According to transition-state theory on r2SCAN-D4//ωB97M-V, the gas-phase reaction ZnI2 + H2O → ZnI(OH) + HI (remark: not checked against measurements; the saddle lies below the separated products; the barrier from the reactants' complex may be much higher) has a log10 of the rate per molecule in s⁻¹ at a co-reactant partial pressure of 100 Pa and 200 °C of -4.3, a log10 of the rate per molecule in s⁻¹ at a co-reactant partial pressure of 100 Pa and 300 °C of -2.8 and a log10 of the rate per molecule in s⁻¹ at a co-reactant partial pressure of 100 Pa and 400 °C of -1.7.
At the ωB97X-D3(BJ) level, gaseous Mg(SMe)2⁺ (doublet, cation of: bis(methanethiolato)magnesium) shows a q_Hirshfeld(Mg) of 0.74 e, a least positive Hirshfeld charge on one methanethiolato ligand of -0.17 e, a most positive Hirshfeld charge on one methanethiolato ligand of 0.43 e, an unpaired spin population on magnesium from Hirshfeld analysis of 0.03, a lowest Hirshfeld spin population on one methanethiolato ligand of 0.01 and a highest Hirshfeld spin population on one methanethiolato ligand of 0.97.
According to rev-vdW-DF2, an ordered monolayer of the thiol C12H10S (R-SH → RS* + H*, R = biphenyl-4-yl, H* on a surface anion) on bare monoclinic WO3(001) (1.84 molecules per nm², 1 per cell) (remark: this kind of calculation missed its lab check; such changes were mostly too negative; protons moved, so the layer isn't quite the equation's product) has a ΔWF upon coating (vacuum-level offset, band bending not included) of -1.25 eV.
At the transition-state theory on r2SCAN+rVV10 level, one Cl atom on defective freestanding ML h-BN (single V_B) (remark: not checked against measurements; rough, by a factor of ten or more; no tunnelling) shows a log₁₀(k/s⁻¹) for through-sheet barrier crossing from the landing site at 25 °C of -27.9, a log10 of the prefactor for crossing the barrier through the sheet in s⁻¹ (from where it lands, 25 °C) of 12.1, a log₁₀(k/s⁻¹) for through-sheet barrier crossing from the landing site at 400 °C of -5.6 and a log10 of the prefactor for crossing the barrier through the sheet in s⁻¹ (from where it lands, 400 °C) of 12.2.
At the r2SCAN-D4//ωB97X-D3(BJ) level, the gas-phase electron-impact dissociative ionization SiCl2(C2H4) + e⁻ → C2H4⁺ + SiCl2 + 2e⁻ (remark: not checked against measurements) shows a minimum energy thermochemically required for the reaction at 0 K of 11.34 eV.
According to r²SCAN, the Σ33(554) symmetric tilt grain boundary with a [1-10] tilt axis in BCC Ta (remark: not checked against measurements) has a work of separation per unit area of 4.36 J/m².
According to scalar-relativistic Hartree-Fock, a single gas-phase pair of neutral Cu and Bi atoms (lowest electronic state found, head-on collision, by centre-of-mass energy) (remark: not checked against measurements; lacks spin-orbit coupling, which matters here) has a turning-point distance for a collision energy of 1 eV of 2.145 angstrom, a turning-point distance for a collision energy of 3 eV of 1.952 angstrom, a turning-point distance for a collision energy of 10 eV of 1.688 angstrom, a turning-point distance for a collision energy of 30 eV of 1.432 angstrom and a turning-point distance for a collision energy of 100 eV of 1.156 angstrom.
At the B2GP-PLYP-D3(BJ)//ωB97X-D3(BJ) level, the gas-phase dissociative ionization e⁻ + SiOI → SiI⁺ + O + 2 e⁻ (remark: not checked against measurements) shows a minimum energy thermochemically required for the reaction at 0 K of 12.80 eV.
At the GGA-PBEsol level, Co segregated to the (21-31) twin boundary of hcp Ru (one solute atom per 0.93 nm²) (remark: only its sign in r2SCAN was checked against measurements) shows a ΔW_sep per solute atom (Rice-Wang), as-cleaved solute site, negative for embrittlement of 0.35 eV.
At the DD-RSH-CAM level, a K substitutional on Si (K_Si) in α-silicon nitride (on the 6c site with 4 N neighbours at a mean 1.74 Å) (remark: this charge state isn't settled) shows a dNN(K–N) at q = -2 of 2.50 angstrom, a displacement of K from the lattice site in charge state -2 of 2.24 angstrom, a dNN(K–N) at q = -3 of 2.48 angstrom and a displacement of K from the lattice site in charge state -3 of 2.35 angstrom.
At the LAK on r2SCAN geometries level, an O atom (bonded to 1 In, 2 Ga and 1 Zn; 3.63 Å from the defect) at interstitial H (charge -1; as a hydroxyl; nearest metals Ga at 2.5 Å, Ga at 2.7 Å, In at 2.8 Å, Ga at 3.2 Å and Zn at 3.2 Å) in amorphous InGaZnO4 (remark: such values missed their lab check; a learned potential made the glass; it may ionize in a larger cell; metals trap two of the electrons, and in HSE06 such forms are almost never as stable as charge +1; includes a lasting rearrangement of the glass) shows a nuclear quadrupole coupling constant C_Q of ¹⁷O of -2.20 MHz.
According to harmonic transition-state theory on rev-vdW-DF2, AlCl3F* → AlCl3* + F* on Al/Ir-terminated IrAl(110) (remark: this method missed its lab check on barriers; a lower path, on which other bonds change too, may exist; only an estimate, as no saddle converged) has a lg(k_fwd/s⁻¹) at 200 °C of 2.9, a lg(k_fwd/s⁻¹) at 300 °C of 4.6, a lg(k_fwd/s⁻¹) at 400 °C of 5.8 and a common logarithm of the rate constant of the back reaction in s⁻¹ per site, at 300 °C and unit coverages of 6.5.
According to PBE0-D3(BJ)//ωB97X-D3(BJ), the CF2Br + I⁺ + 2e⁻ channel in the electron ionization of gas-phase CF2BrI has a minimum energy thermochemically required for the reaction at 0 K of 12.35 eV.
According to r2SCAN-D4//PBE0-D3(BJ), the gas-phase reaction Cu(NEtMe) → CuH + MeN=CHMe (remark: not checked against measurements) has a ΔH_rxn at 298 K of 59.3 kJ/mol.
According to r²SCAN, amorphous In-Zn-O (In:Zn = 2:1) containing one interstitial O2 molecule (at a site beside a void where it rests at charge 0 as a triplet O2 molecule, with O bonded to Zn at 2.18 Å, In at 2.62 Å, and O bonded to In at 2.59 Å) (remark: a learned potential made the glass; not checked against measurements, and a related check on crystals missed; one site in one model; includes a lasting rearrangement of the glass; in a larger cell the conduction band may take its electrons) has a double acceptor level (-/2-) below Ec of -0.20 eV.
At the r²SCAN level, YRh2Si2 (I4/mmm) (remark: not checked against measurements) shows a Rh s-state weight in the summed PDOS at EF of 1 %, a Rh-p fraction of the projected DOS at the Fermi energy of 2 % and a Rh d-orbital share of the PDOS at EF of 38 %.